the In-Ga-Sn-Pb compound In9GaSnPb [Pmm2] was studied in DFT (LDA) (remark: doubtful: it includes the strain energy of another functional's geometry), where its energy of mixing from In9GaSn2 and In9GaPb2 in the Pmmm structure equals -0.372 meV/atom.